Calculated properties

- Σ59 (553)[1-10] symmetric tilt grain boundary in fcc Cu, pulled perpendicular to the grain boundary at fixed cross-section and 0 K, 50-site bicrystal cell, 2.5 Å across at minimum, grains 12 Å thick, energy cutoff of 450 eV: r²SCAN (remark: a rearranged structure's, as it gave way in part first, so it may depend much on the loading steps) mean lateral stress (at the highest normal stress, tension positive) 10.6 GPa, shear stress on the boundary plane (at the highest normal stress) 0.7 GPa
- perfect crystal of fluorite CoSi2, loaded normal to the (111) plane at 0 K, laterally constrained and unsheared, in its minimal cell (no slip allowed): r²SCAN (remark: a magnetic state lies lower at the highest stress) mean lateral stress (at the highest normal stress, tension positive) 16.0 GPa